Formula, Space group, Functional, Frequency of the lowest Γ-point optical mode (negative values denote imaginary frequencies) [1/cm]
tetragonal SrRhSi, No. 129, hybrid DFT (HSE06), 92.20